Crystal, Space group, System, Method, Electron affinity (EA) [eV]
ZrSnS4, P2/m, "sheet, 3 layers", r2SCAN+rVV10, 6.44